N_O defect in amorphous InGaZnO₄, at an O site originally bonded to Ga at 1.86 Å, In at 2.17 Å, Zn at 2.18 Å, Zn at 2.19 Å, Fermi level at the conduction band minimum, against ½N2 and ½O2
functional: DD-PBE0
remark: a learned potential made the glass; not checked against measurements, and a related check on crystals missed; one site in one model
charged-state formation energy (q = +1): 5.29 eV
charged-state formation energy (q = -1): 3.39 eV

surface-bound Mo(c-CCHCHCHCH) on Mo (110)
functional: RPBE//rev-vdW-DF2
remark: the same calculation in rev-vdW-DF2 missed its lab check
reaction energy of formation from solid molybdenum, gaseous CH₄ and gaseous H₂: 6.75 eV